Computed values

Ti4IrAu in P4/mmm by optB88-vdW -> formation energy -0.6 eV/atom
hafnium lead oxide HfPbO4 in Pmmm by r²SCAN -> formation energy -2.4 eV/atom
silver copper gallium arsenide Ag4CuGaAs in P4/mmm by GGA-PBEsol -> formation energy 0.1 eV/atom
Cd1 Hg3 Se3 Te1 in R3m by vdW-DF2 -> formation energy -0.3 eV/atom
Sb2 Te1 Y3 in P-3m1 by SG4 -> formation energy -1.3 eV/atom
barium bismuth telluride BaBi2Te4 in R-3m by optB86b-vdW -> formation energy -0.6 eV/atom
hafnium tantalum germanide HfTaGe in Fmmm by r2SCAN+SOC -> formation energy -0.5 eV/atom
silver thallium gallium fluoride AgTl2GaF6 in P-3m1 by r²SCAN -> formation energy -2.2 eV/atom
intermetallic CaIrGaMg in R3m by LDA (remark: doubtful: it includes the strain energy of another functional's geometry) -> formation energy -0.3 eV/atom
Cd1 In1 P1 S1 in R3m by RPA@r2SCAN -> formation energy -0.6 eV/atom
indium gallium aluminum arsenide InGa2Al2As5 in R3m by r2SCAN+D4+SOC (remark: doubtful: it includes the strain energy of another functional's geometry) -> formation energy -0.5 eV/atom
platinum nitride PtN2 in Pa-3 by HSE (remark: doubtful) -> formation energy 0.4 eV/atom
Ca2AgAu3In2 in P-4m2 by HSE -> formation energy -0.5 eV/atom
gold boride Au2B in Pnnm by GGA-PBEsol -> formation energy 0.5 eV/atom
Ga1 In5 P5 Sb1 in Pmm2 by GGA-PBEsol -> formation energy -0.2 eV/atom
Hg3 S2 Se1 in C2/c by PET-OMat-S (machine-learned potential) -> formation energy -0.1 eV/atom
Cd2 Se2 Te1 Zn1 in I-4m2 by r²SCAN -> formation energy -0.7 eV/atom
BaIr2Sb2 in I4/mmm by HSE -> formation energy -0.6 eV/atom
Hg3ZnS2Te2 in Amm2 by GGA-PBEsol -> formation energy -0.2 eV/atom
calcium tin sulfide CaSnS2 in P4/mmm by LDA -> formation energy -1.5 eV/atom
intermetallic Nb2FePtSn2 in I-42d by LDA (remark: doubtful: it includes the strain energy of another functional's geometry) -> formation energy -0.5 eV/atom
Pt2CdZn in Pmmm by LDA -> formation energy -0.4 eV/atom
intermetallic Pd2Ni3In3 in P-62m by GGA-PBEsol -> formation energy -0.1 eV/atom
MgCdZn2O4 in R3m by GGA-PBEsol -> formation energy -1.6 eV/atom
In2SiGeO7 in Imma by r²SCAN -> formation energy -2.1 eV/atom
Ag3SbTe4 in C2/m by HSE -> formation energy -0.1 eV/atom
AgCuF6 in R-3 by SevenNet-l3i5 (machine-learned potential) (remark: doubtful: it relaxed to a cell whose proportions differ from the given one's by over 8%) -> formation energy -1.2 eV/atom
scandium indium gallium nitride Sc2InGaN4 in R3m by MACE-MPA-0 (machine-learned potential) -> formation energy -0.9 eV/atom
Al1 As2 In3 P2 in Amm2 by AM05 (remark: doubtful: it includes the strain energy of another functional's geometry) -> formation energy -0.3 eV/atom
intermetallic V2NbNi in P4/mmm by MACE-MPA-0 (machine-learned potential) -> formation energy 0.0 eV/atom
As1 Ga2 In2 P3 in P3m1 by PET-OMAD-S (machine-learned potential) -> formation energy -0.2 eV/atom
S1 Se2 Te3 Zn6 in Pm by MACE-MPA-0 (machine-learned potential) -> formation energy -0.6 eV/atom